First-principles data

* RhSi (space group Pnma, no. 62), S_i diffusion, kick-out of Si by S, rate-limiting saddle for 3D diffusion, S coordinated by 5 Rh + 3 Si: r²SCAN q_Bader(S) -0.85 e, S Bader volume 13.2 Å^3